Computed values

At the r²SCAN level, orthorhombic YZrGa3 in Cmmm, No. 65 shows a ρ_calc of 6.36 g/cm³, a decomposition energy (negative if stable) of 151 meV/atom, an E_coh of 4.27 eV atom⁻¹ and a density of states at the Fermi level of 0.40 per eV per atom.
At the HSE level, trigonal BaAg2SnS4 in P3121, No. 152 shows a calculated direct gap E_g^dir of 2.15 eV and a calculated band gap in the presence of spin-orbit coupling of 1.95 eV. In experiments on BaAg2SnS4 (orthorhombic, I222), the band gap is 1.88 eV (single crystal).
At the a search for surface states (r2SCAN) level, BaO3 in Aea2 (remark: may differ on a face or cut of like energy) shows a calculated extent of unoccupied surface states into the band gap of 0.00 eV, a calculated in-gap extent of occupied surface states above the bulk VBM of 0.14 eV and a calculated part of the energy gap E_g taken up by surface states of 0.14 eV.
According to r²SCAN, triclinic ordered CaTa0.125Nb0.875O4 in P1, No. 1 has a shear elastic modulus of 39 GPa and an E of 103 GPa.
According to an optimally tuned hybrid (PBE-based, with a spin-orbit correction), KCdGeAs2 in P-1 has a calculated difference between the minimum direct gap and the fundamental gap with the optimally tuned hybrid functional of 0.11 eV.
At the r2SCAN+rVV10 level, monoclinic Rb2Ga2Se3 in C2/m, No. 12 shows a ΔH_f of -1.07 eV atom⁻¹.
According to r²SCAN, the (221) facet of cubic Mn3CoSi in P213, No. 198 has a surface formation energy of 1.92 J/m2.
According to r²SCAN, Gd5Ni2Bi in I4/mcm has a shear elastic modulus of 16 GPa and an E of 44 GPa.
At the r2SCAN+rVV10 level, orthorhombic CsI5 in Cmcm, No. 63 shows an atomic volume of 46.3 Å³ per atom.
At the HSE level, AlAsO4 in P3121 shows a N_v*K* (electrons, HSE06) of 1, a HSE06 conduction-band effective mass in the light-mass direction of 0.48 mₑ, a HSE06 conduction-band effective mass in the heavy-mass direction of 0.51 mₑ, a minimum vertical separation between the two lowest conduction bands near the CBM (HSE06) of 1.17 eV, an assured HSE06 conduction-band complexity factor of 1 and an assured m*_DOS,e (HSE06) of 0.49 mₑ.
According to r2SCAN+rVV10, Tb2NiBi4 in P-4m2 has a ρ_calc of 10.82 g/cm³, a decomposition energy (negative if stable) of 24 meV/atom and a density of states at the Fermi level of 0.42 per eV per atom.
At the r2SCAN+rVV10 level, olivine-type Mg2SnSe4 shows a calculated bandgap of 1.83 eV.